Calculated properties

- amorphous MoO3 with 4.1 OH per nm² (a model of molybdenum's native oxide), reaction O-H* + MoO2Cl2 → O-MoO2Cl* + HCl, 1.46 nm² cell, gas at 10 Pa: transition-state theory on optB88-vdW//r²SCAN+rVV10 (remark: r2SCAN+rVV10 missed its lab check on sticking probabilities; an upper limit; from a constrained structure, not a true saddle; one patch of a glass that a learned potential made; with estimated vibrations) Arrhenius activation energy at 250 °C, relative to the adsorbed state 0.94 eV, lg(k/s⁻¹) for the reaction starting from the adsorbed state, 250 °C 4.1, log10 of the probability of reaction per gas-surface collision at 250 °C -5.5
- α-Al2O3 (R-3c), interstitial Cu, charge 0, spin 1/2, about C1 symmetry, nucleus: Al with 5 O at 1.79 to 2.21 Å and 1 Cu at 2.12 Å, with the most spin: HSE06 hybrid DFT (remark: this charge is never the stable one; the isotropic part lacks core polarization) principal ²⁷Al hyperfine coupling of smallest magnitude 1140 MHz, principal ²⁷Al hyperfine coupling of second-largest magnitude 1141 MHz, largest-magnitude principal component of A(²⁷Al) 1230 MHz
- an isolated pair of neutral Co and Sn atoms, lowest electronic state found, spin-unrestricted: scalar-relativistic r²SCAN mean-square total spin ⟨S²⟩ at a distance of 1.3 Å 0.97, mean-square total spin ⟨S²⟩ at a distance of 1.4 Å 0.77, mean-square total spin ⟨S²⟩ at a distance of 1.5 Å 0.76, mean-square total spin ⟨S²⟩ at a distance of 1.6 Å 0.88, mean-square total spin ⟨S²⟩ at a distance of 1.8 Å 1.07, mean-square total spin ⟨S²⟩ at a distance of 2 Å 1.39
- a-HfO2 with an OH site density of 6.7 sites/nm², reaction SiMe2(NMe2)2 → SiMe2(NMe2)* + NMe2* (SiMe2(NMe2)2 = bis(dimethylamino)dimethylsilane), 1.19 nm² periodic slab, gas held at 10 Pa: transition-state theory on r²SCAN+rVV10 (remark: this method missed its lab check on sticking probabilities; one patch of a glass that a learned potential made; with estimated vibrations) log₁₀ of the Arrhenius prefactor for the surface reaction starting from the adsorbed state, in s⁻¹, at 250 °C 11.0, lg(k/s⁻¹) for the reaction starting from the adsorbed state, 250 °C -1.9
- aqueous half-reaction [V(OH)(H2O)5]²⁺ + e⁻ ⇌ [V(OH)(H2O)5]⁺: PBE0-D3(BJ)/SMD//B3LYP-D4 with 12 explicit outer waters (remark: the method's mean absolute error on like measurements is 0.19 V) E° vs SHE -0.42 V
- Ta(CH3C(CH2)CH3)(CH3)3Cl adsorbed on Al3Ta(110) terminated by a layer of Al atoms: rev-vdW-DF2 (remark: this method missed its lab check) ΔE_form (ref. Ta(s), CH4(g), HCl(g), H2(g)) 4.03 eV
- Ni2 Si2 Y1 (I4/mmm): r2SCAN meta-GGA (remark: not checked against measurements) Ni p contribution to the projected density of states at the Fermi level 2 %, Ni d-state weight in the summed PDOS at EF 48 %
- the gas-phase reaction NiCl2(C2H4) → NiCl2 + C2H4: a collision-limit estimate on ωB97M(2)//PBE0-D3(BJ) (remark: not checked against measurements) upper bound on log10(k∞/s⁻¹) at 200 °C 9.2, upper bound on log10(k∞/s⁻¹) at 300 °C 10.5, upper bound on log10(k∞/s⁻¹) at 400 °C 11.3
- 180-degree domain wall on (11-20) in R3c-phase LiNbO3, Y-oriented 180° wall, strained biaxially by +2% normal to the polar axis: r²SCAN+rVV10 mean bond length dav of Li away from the domain wall 2.173 Å, mean bond length dav of Nb away from the domain wall 2.009 Å, average lithium bond length at the domain wall 2.185 Å, average niobium bond length at the domain wall 1.999 Å, avg. Li bond length, DW migration TS 2.166 Å, avg. Nb bond length, DW migration TS 2.000 Å
- Ru(0001)/a-Ta2N/Ru(0001) sandwich with a roughly 10 Å melt-quenched Ta2N layer between hcp Ru electrodes, small samples, N = 3, lowest-energy one taken, film stack named from the bottom layer upward, close-packed directions parallel: r2SCAN meta-GGA (remark: a learned potential made the glass; the film is partly ordered) electrons lost per unit area by the lower Ru (Bader analysis, negative if gained) -4.7 e/nm², Bader charge transfer per unit area, Ta2N (positive when the Ta2N donates electrons) 8.9 e/nm², top Ru net Bader charge per unit interface area -4.2 e/nm²
- otherwise H-passivated (110) surface of Si, band of the Si-Cl stretch of Cl bonded to Si (mixed with the motion of the slab's own bonds; one mode per cell) at the reacting site after the step SiHCl3(g) → SiHCl2* + Cl* (at two bonded surface atoms (bare Si and bare Si)), cell area 1.3 nm²: rev-vdW-DF2 (remark: the product may have lower forms) average bond length for the stretching mode 2.105 Å
- bare W(110) versus amorphous SiO2 with 4.1 OH per nm², initial uptake of tricarbonyl(trimethylenemethane)ruthenium after the inhibitor (dimethylamino)trimethylsilane (100 Pa; a full layer wherever it stays), precursor at 10 Pa: transition-state theory on optB88-vdW//r²SCAN+rVV10 (no better than guessing on published processes) (remark: r2SCAN+rVV10 missed its lab check on sticking probabilities; first steps on ideal surfaces, not a film's selectivity; one patch of a glass that a learned potential made; the limits are for a further step that takes 1 s or no time; the reference surface relaxed to a lower form; the slab has a lower form; this approach missed its lab check on selectivity; uptake on SiO2 is rough; uptake on W(110) is rough) lower estimate of log10 of the relative uptake rate, W(110) vs. SiO2, at T = 150 °C 18.7, lower estimate of log10 of the relative uptake rate, W(110) vs. SiO2, at T = 250 °C 14.8, upper estimate of log10 of the uptake rate on W(110) relative to SiO2 at 150 °C 23.2, upper estimate of log10 of the uptake rate on W(110) relative to SiO2 at 250 °C 19.5